Calculated properties

monoclinic HgZn7Se4S4 (space group Pm, no. 6), under biaxial strain of -1% in the (001) plane by PBE => first-shell Se bond distance (max.) 2.642 Å, perpendicular strain ε⊥ along the (001) normal 0.607 %
triclinic ordered Sb2Se1.5Te1.5 (space group P-1, no. 2), under biaxial strain of -1% in the (001) plane by r2SCAN+D3(BJ) => first-shell Se bond distance (max.) 3.130 Å, perpendicular strain ε⊥ along the (001) normal 1.012 %
monoclinic ordered SnS1.5Se0.5 (space group Cm, no. 8), under biaxial strain of +0.75% in the (100) plane by PBE+D3(BJ) => first-shell Se bond distance (max.) 2.704 Å, perpendicular strain ε⊥ along the (100) normal -0.758 %
monoclinic VCrSe2 (space group C2/m, no. 12), under biaxial strain of +2% in the (001) plane by PBE => first-shell Se bond distance (max.) 2.699 Å, perpendicular strain ε⊥ along the (001) normal -2.059 %
monoclinic ordered MoS1.75Se0.25 (space group Cm, no. 8), under biaxial strain of +0.8% in the (100) plane by r2SCAN+D3(BJ) => first-shell Se bond distance (max.) 2.526 Å, perpendicular strain ε⊥ along the (100) normal -0.299 %
ZrSnSe4 (space group Cmmm), at 3 GPa by r2SCAN => first-shell Se bond distance (max.) 2.732 Å, volume change -4.224 %
orthorhombic Cd2Hg3Se2Te3 (space group Imm2, no. 44), under biaxial strain of +3% in the (001) plane by PBEsol => first-shell Se bond distance (max.) 2.717 Å, perpendicular strain ε⊥ along the (001) normal -4.457 %
Mo4S3Se4Te (space group Cm), +1.6% uniaxial strain along [010] by r2SCAN+D3(BJ) => first-shell Se bond distance (max.) 2.539 Å, mean transverse normal strain -0.320 %
monoclinic NbWS3Se (space group C2/m, no. 12), under biaxial strain of +0.75% in the (100) plane by PBE+D3(BJ) => first-shell Se bond distance (max.) 2.578 Å, perpendicular strain ε⊥ along the (100) normal -0.183 %
monoclinic Nb2Mo2Se5S (space group Pm, no. 6), under biaxial strain of +1.6% in the (001) plane by PBE => first-shell Se bond distance (max.) 3.156 Å, perpendicular strain ε⊥ along the (001) normal -0.565 %
orthorhombic BeZnSeTe (space group Pmm2, no. 25), under biaxial strain of +3.6% in the (100) plane by PBE+D3(BJ) => first-shell Se bond distance (max.) 2.460 Å, perpendicular strain ε⊥ along the (100) normal -0.648 %
orthorhombic CuInSSe (space group Pmm2, no. 25), under uniaxial strain of -1.5% in the [100] direction by PBEsol => first-shell Se bond distance (max.) 2.588 Å, mean transverse normal strain 0.516 %
monoclinic AgGaSeTe (space group Cc, no. 9), under biaxial strain of -1.2% in the (001) plane by PBEsol => first-shell Se bond distance (max.) 2.595 Å, perpendicular strain ε⊥ along the (001) normal 1.675 %
SeO2 (space group Pmc21) by PBE+D3(BJ) => first-shell Se bond distance (max.) 1.836 Å
orthorhombic germanium(II) selenide by r2SCAN+rVV10 => first-shell Se bond distance (max.) 2.562 Å
orthorhombic HfZrTi2Se8 (space group Pmm2, no. 25) by PBEsol => first-shell Se bond distance (max.) 2.695 Å